Compound  Case  Theory  C$_Q$(¹⁷O) [MHz]  Integrated spin magnetization in the atom's Voronoi volume [electrons]
alpha-quartz silicon(IV) oxide  complex formed by a C-for-Si substitution and a C-for-O substitution, charge +1, spin 1/2, about C1 symmetry, nucleus: O with 2 Si at 1.60 to 1.62 Å, 2.79 Å from the atom with the most spin  r²SCAN on HSE06 geometries  -4.66  0.016